Calculated properties

Ge(100)-2×1 covered by OH and H (one each per dimer), same-side OH arrangement along the dimer row, reaction O-H* + SiH3(NiPr2) → O-SiH3* + HNiPr2 (first ligand exchange), 1.28 nm² surface cell | rev-vdW-DF2//r²SCAN+rVV10 (remark: r2SCAN+rVV10 missed its lab check on barriers; a higher saddle may lie on the way; includes a rearrangement after desorption) | Ea,overall incl. desorption (largest energy increase from any state to a later one): 0.43 eV
amorphous InGaZnO4 quenched at 3 K/ps, O atom (bonded to 2 Ga and 1 Zn; 3.20 Å from the defect) at an O vacancy (charge 0; the missing O was bonded to 1 Ga and 2 Zn; nearest metals Ga at 1.4 Å, Zn at 1.8 Å, Zn at 1.9 Å, Ga at 2.9 Å and Ga at 3.0 Å) | LAK on r²SCAN geometries (remark: such values missed their lab check; a learned potential made the glass; the sign means little, as η is near 1) | ¹⁷O quadrupole coupling C_Q (eQV_zz/h): 4.77 MHz
V_O near the interface of an amorphous Al2O3 layer on bixbyite In2O3(001), 7.3 Å into the bixbyite In2O3 from interface 1, total charge +2, reaction: H in the O vacancy + H on a nearby anion → the vacancy + H2 | r²SCAN (remark: one path at one site in one model; may include a change elsewhere in the stack; an end point may not be fully relaxed; not checked against measurements) | barrier for the forward reaction: 0.63 eV | activation energy of the reverse reaction: 0.06 eV | energy of the final state relative to the initial state: 0.57 eV
Si-terminated CoSi2(111) with an adlayer of N atoms, surface cell area 1.12 nm² | RPBE//rev-vdW-DF2 (remark: not checked against measurements; the surface itself rearranges; lies above a mixture of thinner and denser layers in rev-vdW-DF2) | ΔEf per adsorbate at 3.6 nm^-2 vs. N2(g), mean: 0.56 eV
BuSH adsorbed on bare Mo(110), undissociated, 0.89 molecules/nm² | rev-vdW-DF2 (remark: at best metastable, as a reacted form is lower in r2SCAN+rVV10) | shortest S_ads–Mo_surf bond distance: 2.43 Å
RuAl(110) (clean surface), Cl atom (bonded to Mo, and to Al and 2 Ru of the surface) of intact adsorbed MoO2Cl2, surface coverage 1.00 nm⁻² | RPBE ΔSCF on r²SCAN+rVV10 geometries (remark: its lab check passed, but had no case like this; partly dissociated, with a bond stretched by over 18%; at best metastable, as a reacted form is lower) | Cl 2p3/2 core-level binding energy relative to EF (calibrated against one experimental peak): 199.21 eV
third transition state in the aqueous cleavage of the Si-N bond of Si(NH2)(OH)2-NH2 (a cluster model of silicon nitride) by F⁻, 3 further explicit waters, etchant at 1 mol/L, associative path; at this point: H transfer | B3LYP-D4/C-PCM | distance between the central Si and the leaving N: 2.066 Å | magnitude of the imaginary wavenumber: 583 cm^-1
Hf0.5Zr0.5O2 + 6.25 at.% Ce (cation basis), orthorhombic Pbca, antipolar, polar-phase (111) in-plane lattice, ε∥ = +2%, this phase in its lowest-energy epitaxial orientation, single quasirandom Hf15Zr15Ce2O64 supercell | r²SCAN+rVV10 (remark: not checked against measurements) | energy referenced to the polar Pca21 film: -7.0 meV per formula unit
an O vacancy near the interface of SiO2 on the polar faces of GaN, 5.8 Å into the amorphous SiO2 from interface 1, the Ga face, (0001), of GaN against SiO2, at a site bonded to 2 Si | r²SCAN (remark: one site in one model; shallow levels aren't counted) | stable charge state at the VBM of GaN: 2 e | stable charge state for the Fermi level at the GaN conduction band minimum: 0.00 e
clean Rh(111) surface, C atom (in C2H5; bonded to 2 H and C, and to 2 Rh of the surface) of reacted ZnEt2 (split into C2H5Zn (on Rh) and C2H5 (on Rh)), surface coverage 1.01 nm⁻² | PBEsol ΔSCF on r²SCAN+rVV10 geometries (remark: not checked against measurements; other products may be lower) | core-level C 1s binding-energy shift (relative to C bonded to 2 H, C and Zn in gaseous ZnEt2, after adding the adsorbate-free surface's work function): -0.32 eV
monoclinic HfO2 (space group P21/c), Zr on Hf's site next to a vacancy of O, charge +2, on the O site with 3 Hf at 2.04 to 2.14 Å, atom: O with 2 Hf at 2.03 to 2.15 Å and 1 Zr at 2.12 Å, 2.1 Å from the defect | r²SCAN ΔSCF (remark: such values missed their lab check) | ΔEB(O 1s) relative to the same site in the perfect lattice: 0.66 eV | ΔEB(O 1s) relative to the perfect-crystal O site average: 0.42 eV | O 1s initial-state CLS vs. the equivalent site in defect-free bulk: 0.75 eV | final-state contribution to the O 1s core-level shift relative to the same site in the perfect crystal: -0.09 eV
alpha-quartz SiO2, Al_Si, total spin moment of 2 μB in the +1 charge state and 1 μB in the 0 charge state | r²SCAN (remark: one charge would lose its carrier to a band; depends on the cell's size; such values missed their lab check) | effective mode energy in charge state +1, one-dimensional +1/0 configuration coordinate: 21 meV | structural relaxation energy of the q = 0 state from the atomic positions of the q = +1 state: 0.41 eV | Huang–Rhys factor for lattice relaxation after the charge-state change +1 → 0, evaluated in charge state 0: 5.6 | effective mode energy in charge state 0, one-dimensional +1/0 configuration coordinate: 28 meV | emission bandwidth at 0 K for electron capture by a center of charge +1: 0.49 eV
zinc-blende InAs (space group F-43m), Li on In's site, charge -2 | r²SCAN + T-matrix (remark: not checked against measurements; the defect's scattering is probably a little low; a weak resonance can come from the cell's size; the change in the bonds probably reaches beyond the atoms calculated; the host's gap nearly or wholly closes in this functional) | phonon frequency at the scattering resonance: 2.4 THz
amorphous In-Ga-Zn-O (In:Ga:Zn = 4:2:3), O atom (bonded to 2 In and 2 Zn; 3.50 Å from the defect) at interstitial H (charge +1; as a hydroxyl; nearest metals Zn at 2.2 Å, Zn at 2.6 Å, In at 2.6 Å, In at 2.7 Å and In at 2.8 Å) | r²SCAN (remark: such values missed their lab check; a learned potential made the glass) | ¹⁷O quadrupole coupling C_Q (eQV_zz/h): 1.50 MHz | electric-field-gradient (EFG) asymmetry η: 0.75
gas-phase reaction Mn(MeCp)(CO)3 + NH3 → Mn(NH2)(CO)3 + MeCpH | transition-state theory on r²SCAN-D4//PBE0-D3(BJ) (remark: not checked against measurements; the saddle lies below the separated products; the barrier from the reactants' complex may be much higher) | log10(k′/s⁻¹), with k′ the pseudo-first-order rate constant at 100 Pa co-reactant and 200 °C: -20.6 | log10(k′/s⁻¹), with k′ the pseudo-first-order rate constant at 100 Pa co-reactant and 300 °C: -16.5 | log10(k′/s⁻¹), with k′ the pseudo-first-order rate constant at 100 Pa co-reactant and 400 °C: -13.7
clean W(110) surface, MoO2Cl2 adsorbed on a full inhibitor layer of (dimethylamino)trimethylsilane (bound by SiMe3(NMe2) → SiC5H14N* + ½ H2; 2.0 per nm²), 1.48 nm² supercell | r²SCAN+rVV10 (remark: not checked against measurements) | E_ads of the molecule (negative = bound): -1.94 eV
amorphous Si3N4 film surface with NH2 and NH site densities of 4.3 and 4.3 nm⁻², respectively, reaction [C11H19O2]* + Ru(EtCp)2 → EtCp* + [C11H19O2]Ru(EtCp) (Ru(EtCp)2 = bis(ethylcyclopentadienyl)ruthenium) at a full inhibitor layer of 2,2,6,6-tetramethyl-3,5-heptanedione (enol) (bound by Hthd + NH2* → C11H19O2* + NH3; 1.7 per nm²), cell footprint 1.16 nm², gas pressure set to 10 Pa | transition-state theory on r²SCAN+rVV10 (remark: not checked against measurements; from a constrained structure, not a true saddle; its edge-sharing tetrahedra may be unusually reactive; one patch of a glass that a learned potential made; the slab has a lower form; with estimated vibrations) | log10 of the prefactor of the reaction from the adsorbed state in s⁻¹ at 250 °C: 12.9 | log10 of the surface reaction rate constant relative to the adsorbed state, k in s⁻¹, T = 250 °C: -88.3
gas-phase ion-pair formation e⁻ + Hf(NMe2)(OH)2 → Hf(NMe2)(OH)⁺ + OH⁻ + e⁻ | ωB97M-V//ωB97X-D3(BJ) (remark: not checked against measurements) | thermochemical threshold Eth(0 K): 9.87 eV
an extra Ge atom in amorphous Ti42C17N41, relaxed from the largest voids, mean over sites | PBEsol on r²SCAN geometries (remark: not checked against measurements; a learned potential made the glass) | heat of solution relative to bulk Ge: 0.86 eV
amorphous Ga2O3 (a-Ga2O3), O atom (neighbours Ga at 1.81 Å (which has 4 O), Ga at 1.81 Å (4 O); 2.89 Å from the defect) at an O vacancy (charge 0; the missing O was bonded to 3 Ga; nearest metals Ga at 1.4 Å, Ga at 1.5 Å, Ga at 2.3 Å, Ga at 3.2 Å and Ga at 3.6 Å) | r²SCAN (remark: not checked against measurements; a learned potential made the glass; with the core hole its sign may differ) | ΔEB(O 1s, initial state) with respect to the pristine-film O average: -0.69 eV | initial-state ΔBE(O 1s) vs. the same atom without the defect: -0.65 eV
BaTiO3(001) thin-film capacitor (polar tetragonal P4mm phase) with Ir-terminated IrAl(001) electrodes at zero bias (short circuit), 16 cation planes thick, ending in TiO2 below and BaO above, CsCl-type IrAl strained to fit the film, abrupt single-domain model, at the top electrode | PBEsol on r²SCAN+rVV10 geometries (remark: the same calculation in r2SCAN+rVV10 missed its lab check; the electrode is strained by up to 6.2%; a band edge may be pinned at the Fermi level; carriers spilled into the film in r2SCAN+rVV10, so barriers and fields reflect a pinned band edge, not the interface; includes any change in the interface's bonding) | change in electron Schottky barrier height on polarization reversal (P away from minus toward the electrode): -0.85 eV
amorphous In-Ga-Zn-O (In:Ga:Zn = 3:2:1), O atom (neighbours Ga at 2.00 Å (which has 5 O), In at 2.06 Å (6 O), In at 2.11 Å (6 O), In at 2.20 Å (6 O)), pristine, quenched model 2 | r²SCAN ΔSCF (remark: not checked against measurements; a learned potential made the glass) | O 1s core-level binding energy shift relative to the O average in the defect-free film: 0.13 eV
CH2C(C)CH(ads) on O-precovered Ru(0001) with an O areal density of 3.9 × 10^14 cm⁻², surface cell area 1.02 nm² | rev-vdW-DF2 (remark: this method missed its lab check on clean surfaces) | formation energy relative to CH4(g) and H2(g): 4.65 eV | E_ads − E_ads(clean surface), positive if weaker: 0.74 eV
Hf(SH)4 → Hf(SH)3 + SH (gas phase) | PBE0-D3(BJ)//ωB97X-D3(BJ) (remark: not checked against measurements) | BDE(0 K): 4.11 eV